First-principles data

[rev-vdW-DF2//r2SCAN+rVV10] initially bare Mo(100), after adsorbing 10.1 N per nm², removal of one surface atom as Mo(g), 0.79 nm² cell (remark: not checked against measurements; a rebuilt layer, which a real surface needn't reach; an upper bound; r2SCAN+rVV10's magnetism here may be an artefact): removal energy (at the easiest site found, with any ligands taken from the surface) = 7.71 eV
[rev-vdW-DF2//r2SCAN+rVV10] initially bare amorphous InGaZnO4, after adsorbing 12.0 HF per nm², removal of one surface atom as ZnF2(g), 1.16 nm² cell (remark: not checked against measurements; a rebuilt layer, which a real surface needn't reach; an upper bound; one patch of a glass that a learned potential made): removal energy (at the easiest site found, with any ligands taken from the surface) = 2.85 eV
[HSE06//r2SCAN+rVV10] Si(110), with one H on each top Si atom, after adsorbing 6.4 H per nm², removal of one surface atom as SiH4(g), 1.25 nm² cell (remark: not checked against measurements; a rebuilt layer, which a real surface needn't reach; an upper bound): removal energy (at the easiest site found, with any ligands taken from the surface) = 1.98 eV
[rev-vdW-DF2//r2SCAN+rVV10] Cu(111) slab, initially bare, with Br surface coverage of 18.2 atoms per square nanometre, removal of one surface atom as Cu(g), cell area 0.66 nm² (remark: not checked against measurements; a rebuilt layer, which a real surface needn't reach; an upper bound): removal energy (at the easiest site found, with any ligands taken from the surface) = 3.92 eV
[rev-vdW-DF2//r2SCAN+rVV10] initially bare Si0.5Ge0.5(100), with buckled dimers (p(2×2)), after adsorbing 4.9 HCl per nm², removal of one surface atom as GeH(g), cell area 1.23 nm² (remark: not checked against measurements; a rebuilt layer, which a real surface needn't reach; an upper bound; one random arrangement of the alloy): removal energy (at the easiest site found, with any ligands taken from the surface) = 4.94 eV
[r2SCAN+rVV10] H/Ge(100), coverage 9.4 H nm⁻², adsorbed on the clean p(2×2) buckled-dimer reconstruction, removal of one surface atom as GeH4(g), cell area 1.28 nm² (remark: not checked against measurements; a rebuilt layer, which a real surface needn't reach; an upper bound): removal energy (at the easiest site found, with any ligands taken from the surface) = 3.60 eV
[r2SCAN+rVV10] RuAl(110) slab, initially bare, with O surface coverage of 16.0 atoms per square nanometre, removal of one surface atom as RuO4(g), cell area 1.00 nm² (remark: not checked against measurements; a rebuilt layer, which a real surface needn't reach; an upper bound; r2SCAN+rVV10's magnetism here may be an artefact): removal energy (at the easiest site found, with any ligands taken from the surface) = 19.26 eV
[RPBE//r2SCAN+rVV10] Al(110) slab, initially bare, with F surface coverage of 4.4 atoms per square nanometre, removal of one surface atom as AlF3(g), cell area 0.90 nm² (remark: not checked against measurements; a rebuilt layer, which a real surface needn't reach; an upper bound): removal energy (at the easiest site found, with any ligands taken from the surface) = 1.45 eV